compound & space group & functional & result \\
\hline
Pb$_{3}$SeTe$_{2}$ & Immm & PET-OMat-S (machine-learned potential) & volume 34 Å³ per atom \\
CeTeH & P6$_{3}$/mmc & MACE-MPA-0 (machine-learned potential) & bulk modulus 57 GPa \\